Simulation summary

formula  case  theory  remark  result
bare Ir(111)  reaction F* + SiF3* → SiF4 (ligand's removal by a reducing agent's fragment; following SiF4 → SiF3* + F*; the grafted Si is bonded to one Ir of the surface), 1.02 nm² cell  rev-vdW-DF2//r2SCAN+rVV10  not checked against measurements  ΔE‡ 0.39 eV; reverse barrier from the adsorbed products 1.03 eV
disordered RuO2 layer on Ru(0001), with 3.8 OH per nm² (a model of ruthenium's native oxide)  reaction H2 → H* + H*, 1.57 nm² cell  rev-vdW-DF2//r2SCAN+rVV10  r2SCAN+rVV10 missed its lab check on barriers; its electronic state is in doubt; one patch of a glass that a learned potential made  activation energy from the adsorbed state 0.05 eV; TS energy relative to separated reactants -0.10 eV
β-Si₃N₄(0001) with surface group densities of 6.0 nm⁻² for NH₂ and 6.0 nm⁻² for NH  etch step (*N)SnF3 + HCl(g) → *NH + SnClF3(g) (HCl breaking the last Sn-N back bond; once the site has reacted with 2 HF; Sn in place of the reacting Si atom; the site also has a dative bond to *NH; the site also has a dative bond to *NH2), cell area 1.50 nm²  HSE06-D3(BJ)//r2SCAN+rVV10 with a ωB97M-V cluster correction  r2SCAN+rVV10 missed its lab check on barriers; a higher saddle may lie on the way; the saddle covers only a later part of the step  activation barrier relative to the adsorbed reactants 0.87 eV; barrier height relative to the separated reactants 0.37 eV; overall activation barrier including desorption (largest uphill energy difference from any state to a later one) 2.01 eV
clean Mo(110)  reaction Si(nPr)(OMe)3 → SiC5H13O2* + CH2O* + H* (in which further bonds part too; Si(nPr)(OMe)3 = trimethoxy(propyl)silane), surface cell area 1.12 nm²  r2SCAN+rVV10  this method missed its lab check on barriers; the adsorbed molecule has a nearly broken bond  activation energy from the adsorbed state 0.44 eV
α-cristobalite SiO2(101) with 4.9 single silanols per nm²  etch step (*O)3SiH + HF(g) → (*O)2SiHF + *OH (HF breaking the Si-O back bond), 1.63 nm² cell  HSE06-D3(BJ)//r2SCAN+rVV10 with a CCSD(T) cluster correction  r2SCAN+rVV10 missed its lab check on barriers  activation barrier relative to the adsorbed reactants 1.65 eV; barrier height relative to the separated reactants 1.02 eV; Ea,rev 0.93 eV
otherwise H-covered Si(001)-2×1, with its top three layers of Ge  reaction Cl* + H* → HCl(g) (recombinative desorption) at the two atoms of one dimer (Ge-Cl and Ge-H), 2.36 nm² supercell  HSE06-D3(BJ)//r2SCAN+rVV10 with a ωB97M-V cluster correction  r2SCAN+rVV10 missed its lab check on barriers  ΔE‡ 2.00 eV; reverse barrier from the adsorbed products 0.19 eV; overall barrier height, largest energy difference between any state and a later, higher one, counting desorption 2.14 eV
hydroxylated monoclinic HfO₂(001) with 7.6×10¹⁴ cm⁻² bridging OH groups  reaction O-H* + Ti(OiPr)4 → O-Ti(OiPr)3* + iPrOH (first ligand exchange), 1.06 nm² supercell  HSE06-D3(BJ)//r2SCAN+rVV10  r2SCAN+rVV10 missed its lab check on barriers; a lower path may exist; crowded by its periodic images  activation barrier relative to the adsorbed state 0.48 eV; transition state energy with respect to the isolated reactants -2.18 eV; reverse barrier from the adsorbed products 0.60 eV
2×1-reconstructed Si(100) with OH and H sharing each dimer and no alternation of the OH side along the row  reaction O-H* + GaMe3 → O-GaMe2* + CH4 (first ligand exchange), 1.18 nm² supercell  rev-vdW-DF2//r2SCAN+rVV10  r2SCAN+rVV10 missed its lab check on barriers  activation barrier relative to the adsorbed state 0.79 eV; transition state energy with respect to the isolated reactants 0.03 eV; reverse barrier from the adsorbed products 1.51 eV
Ru(0001)-(1×1)-H with H in fcc sites  reaction BuSH → SH* + C4H9* (BuSH = butanethiol), surface cell area 1.01 nm²  optB88-vdW//r2SCAN+rVV10  r2SCAN+rVV10 missed its lab check on barriers  activation energy from the adsorbed state 1.67 eV; TS energy relative to separated reactants 0.99 eV
hydroxylated α-Al₂O₃(0001) surface (15.3 bridging OH nm⁻²)  reaction O-H* + MgCp2 → O-Mg(C5H5)* + CpH (first ligand exchange), 1.37 nm² supercell  RPBE//r2SCAN+rVV10  r2SCAN+rVV10 missed its lab check on barriers; a higher saddle may lie on the way  activation barrier relative to the adsorbed state 0.49 eV; transition state energy with respect to the isolated reactants 0.92 eV; reverse reaction barrier measured from an intermediate 0.67 eV; overall barrier height, largest energy difference between any state and a later, higher one, counting desorption 0.92 eV
fluorinated hexagonal wurtzite (P6_3mc) ZnO(101̄0) with 11.9 F/nm²  ligand transfer F* + HCl → Cl* + HF, which hands Cl to a top Zn atom (originally bonded to 4 F and 1 O), 1.34 nm² supercell  RPBE//r2SCAN+rVV10  r2SCAN+rVV10 missed its lab check on barriers; the surface is metastable, as it has a lower form  activation barrier relative to the adsorbed state 0.16 eV; TS energy relative to separated reactants 0.41 eV; reverse barrier from the adsorbed products 0.25 eV
otherwise H-covered 4H-SiC(11-20)  reaction CH3* → CH2* + H* (decomposition of an adsorbed fragment; the group's H moves to a surface C atom that is bonded to its site) at two bonded surface atoms (Si-CH3 and bare C), 1.07 nm² cell  rev-vdW-DF2//r2SCAN+rVV10  r2SCAN+rVV10 missed its lab check on barriers  ΔE‡ 1.81 eV; Ea,rev 1.73 eV
Si(001) 2×1 surface, H-terminated away from the reaction site, with one P atom in the nearest top-layer site of the same kind not bonded to the reaction site  reaction Cl* + H* → HCl(g) (recombinative desorption) at neighbouring atoms of two dimers in one row (Si-Cl and Si-H), hydrogen-free phosphorus atom, 2.36 nm² lateral cell  rev-vdW-DF2//r2SCAN+rVV10  r2SCAN+rVV10 missed its lab check on barriers; a lower path may exist  ΔE‡ 2.74 eV; reverse barrier from the adsorbed products -0.14 eV; overall barrier height, largest energy difference between any state and a later, higher one, counting desorption 3.08 eV
clean W(110)  reaction Hf(NMe2)4 → C8H23HfN4* + H* (by C-H scission; Hf(NMe2)4 = tetrakis(dimethylamido)hafnium) at a full inhibitor layer of CF3COOH (bound by CF3COOH → C2OF3* + O* + ½ H2; 3.4 per nm²), less one molecule per cell,, surface cell area 1.48 nm²  r2SCAN+rVV10  not checked against measurements; the adsorbed precursor is ionized, so this holds only at about one per cell  activation energy from the adsorbed state 0.15 eV
fluorosilicate glass (SiOF) with 7% F (modelled as Si36F8O68)  reaction Si-O + NH3 → Si-NH2 + H-O of one molecule with one Si-O bond, at one 1.62 Å bond picked as typical, with the attacked Si bonded to 4 O, and the leaving O to 2 Si at an angle of 142° to the bond  PBE0-D3(BJ) on r2SCAN+rVV10 geometries  barely checked against measurements; the glass is a bond-switching model; other bonds change too; probably about 0.2 eV too low, to judge by coupled cluster on molecules; includes the molecule's move from another atom, where it may react more easily  barrier height from the molecule's lowest-energy configuration adjacent to the bond 1.80 eV
hydrogenated amorphous silicon, with 10% H (modelled as H12Si108)  reaction Si-H + HF → Si-F + H2 of one molecule with one Si-H bond, at the bond with the lowest transition state found  rev-vdW-DF2 on r2SCAN+rVV10 geometries  barely checked against measurements; a learned potential made the glass; probably about 0.2 eV too low, to judge by coupled cluster on molecules  barrier height from the molecule's lowest-energy configuration adjacent to the bond 1.34 eV